Calculated properties

* HfTiGe (P-62m), (10-10) surface, 12.1 Å film: HSE06 D(E) averaged from about 0.2 eV below to about 0.2 eV above EF 0.569 states/eV per atom
* hexagonal WC (P-6m2), Cr substituting for W, 1 in 18: HSE06 ΔE_sub 1.96 eV
* Al3LaSi (#107), Ge_Al defect (5-fold site), 1 in 15: r²SCAN D(E) averaged from about 0.4 eV below to about 0.4 eV above EF 0.415 states/eV per atom
* Sc2Ni6Si (C2/m): SevenNet-l3i5 (machine-learned potential) minimum optical phonon frequency ω_min at the Γ point (imaginary modes negative) 101.9 cm^-1
* Zn3YMg3(0001) (#176), 9.1 Å film: r²SCAN surface energy 0.94 J m-2
* RuLa3 (#62), Fe_Ru defect, 1 in 8: PBEsol D(E) averaged from about 0.4 eV below to about 0.4 eV above EF 1.151 states/eV per atom
* ordered CuSbSe0.5S0.5Te (#10): PBEsol+D3(BJ) (remark: doubtful: it includes the strain energy of another functional's geometry) enthalpy of mixing ΔH_mix from the R-3m end members CuSbSeTe and CuSbSTe 0.587 meV per atom
* Al2Ti2Hf(100) (#127), 3.7 Å film: PBEsol surface energy 2.13 J m-2